DFT results

## Heusler VMn2Al (space group Fm-3m, #225)
r²SCAN results
remark: doubtful; without LO-TO splitting
highest zone-center phonon frequency: 329 cm-1

## wurtzite cadmium monosulfide, under uniaxial strain of -2.4% in the [11-20] direction
LDA results
energy relative to the unstrained cell: 2.333 meV/atom
uniaxial stress, positive in tension: -1.263 GPa